compound; symmetry; case; theory; VBM depth below vacuum [eV]
ordered GaAs0.6Sb0.4; I-4m2, #119; (100) slab, 4.1-Å-thick slab; DFT-r2SCAN; 5.1
BaTlSb; P63mc, #186; (10-10) slab, 8.4-Å-thick slab; WC; 2.8